Simulation summary

We ran PBE0-D3(BJ) on the gas-phase reaction WCl5(NCO) → WCl5 + NCO and found that its W-N distance to the leaving ligand in the reactant is 1.925 Å, its total Wiberg-Mayer bond order to the leaving ligand is 0.93, its relaxed force constant of the bond that breaks is 367 N/m, its Bader charge on the leaving ligand in the reactant is -0.45 e and its electronic dissociation energy to unrelaxed fragments is 368 kJ/mol.

We ran PBE0-D3(BJ) on the gas-phase reaction WO(NEtMe)4 → WO(NEtMe)3 + NEtMe and found that its W-N distance to the leaving ligand in the reactant is 1.991 Å, its total Wiberg-Mayer bond order to the leaving ligand is 0.88, its relaxed force constant of the bond that breaks is 302 N/m, its Bader charge on the leaving ligand in the reactant is -0.46 e and its electronic dissociation energy to unrelaxed fragments is 355 kJ/mol.